Simulation summary

DFT-PBEsol predicts that a (100) slab of Hf2Ta3VC6 [C2/m] (4.7 Å slab) has a DOS near EF (about ±0.2 eV) of 0.662 states/eV per atom.

DFT-PBEsol gives the neutral antimony self-interstitial in LaMnSbO6 [P312] (calculated in a cell of 27 atoms) a net spin magnetization integrated over the cell of 13.93 μ_B and a maximum site-projected spin moment of 3.758 μ_B.

EAM (force field) predicts that Ta8Pt [Fmmm] has a lowest zone-center optical phonon frequency (negative if imaginary) of 59.96 cm-1.

TASK predicts that a 2D slab of GeAs2Te4 [R-3m] (1 layer thick) has an effective mass of electrons of 0.07 m_e.